Ho₄Ni₃Zn (Pmm2)
functional: r2SCAN meta-GGA
modulus of rigidity (G): 24 GPa
E-modulus: 66 GPa

SnSb2Te4 (R-3m)
functional: vdW-DF3-opt2
magnetic moment: 0.00 Bohr magnetons per atom

AgGeAsS(0001) (R3m)
functional: the study of adsorption in BEEF-vdW (on RPBE's structures)
BEEF-vdW ensemble standard deviation of the COOH adsorption energy: 0.22 eV
σ_BEEF-vdW(ΔE_ads(COOH) − ΔE_ads(HCOO)): 0.25 eV
BEEF-vdW ensemble standard deviation of the HCOO adsorption energy: 0.34 eV

FeCrTeO6 (P42nm)
functional: r2SCAN+rVV10
D_calc: 5.82 g cm⁻³
decomposition energy (negative if stable): 1 meV atom⁻¹
E_coh per atom: 4.86 eV/atom

CdSO₄ (cadmium sulphate) (Cmcm)
functional: r2SCAN meta-GGA
modulus of rigidity (G): 29 GPa
E-modulus: 76 GPa

Ba₂₄RuMo₇O₄₈ (P1̄)
functional: r2SCAN meta-GGA
average volume per atom: 16.1 Å³/atom

Pb₂CrO₅ (lead chromate oxide) (C2/m)
functional: HSE06 hybrid DFT
theoretical smallest direct band-gap energy Eg,dir: 3.01 eV

GeSiTe3 (P21/c)
functional: HSE06 hybrid DFT
theoretical smallest direct band-gap energy Eg,dir: 1.77 eV
theoretical Eg (with SOC): 1.56 eV

Cu₂CdSnTe₂Se₂ (Fmm2)
functional: HSE06 hybrid DFT
theoretical smallest direct band-gap energy Eg,dir: 0.49 eV
theoretical Eg (with SOC): 0.37 eV

Gd8Nb7VO32 (C2)
functional: r2SCAN meta-GGA
K0: 138 GPa

Zr₄PdGa(103) (I422)
functional: r2SCAN meta-GGA
γ_surf: 1.85 J m-2

FeCo₂ (I4/mmm)
functional: r2SCAN, from the Fermi surface
⟨ħω_p⟩: 7.21 eV

Ba₈IrO₂ (C2/m)
functional: r2SCAN+rVV10
remark: the magnetic order is undecided
magnetic moment: 0.06 Bohr magnetons per atom

Li2TiSiO5 (P4/nmm)
functional: r2SCAN meta-GGA
magnetic moment: 0.00 Bohr magnetons per atom

TaFeSi (Pnma), (112) surface
functional: r2SCAN meta-GGA
γ_surf: 2.40 J m-2

CdIn₄Sb₄S (R3m), start: HSE06
functional: GW (G₀W₀@HSE06)
theoretical VBM–CBM gap: 0.31 eV

Hg₃BeTe₄(001) (I4̄2m), slab: large
functional: the study of adsorption in HSE06+D4 (starting from r2SCAN+rVV10's structures)
CO adsorption energy (HSE06+D4): -0.17 eV

La3ScO6 (R-3)
functional: r2SCAN meta-GGA
average volume per atom: 16.5 Å³/atom

HfAsTe (Immm)
functional: HSE06 hybrid DFT
theoretical VBM–CBM gap: 0.00 eV

NaPrO2 (I41/amd)
functional: HSE06 hybrid DFT
remark: 4f levels left out
theoretical VBM–CBM gap: 4.74 eV

Y₃TaPt₁₂ (P4/mmm)
functional: r2SCAN meta-GGA
E_form: -1.00 eV/atom

Cs2In2Sb3 (P21/c), interstitial Fe
functional: r2SCAN+rVV10, against HSE06's band edges
defect donor level below the conduction band edge: 1.16 eV
defect acceptor level above the valence band edge: 1.06 eV
deepest defect level measured from the nearest band edge: 0.41 eV

Ca₂Ag₃ (Cmce)
functional: r2SCAN meta-GGA
D_calc: 5.47 g cm⁻³
decomposition energy (negative if stable): 30 meV atom⁻¹
E_coh per atom: 2.82 eV/atom
N(EF): 0.45 per eV per atom

Lu3Pt5 (P-62m), species: O2
functional: r2SCAN meta-GGA
energy released on O₂ uptake: 10.16 eV per molecule
gravimetric O₂ uptake in the first step: 2.1 %